Computed values

Co2Gd2B3C (P1, #1) (at p = 1.5 GPa) was studied in HSEsol, where its density of states within about 0.2 eV of the Fermi level equals 0.270 states/eV per atom, its spin polarisation near the Fermi level equals 6.44 % and its largest spin moment on one atom equals 7.024 μB.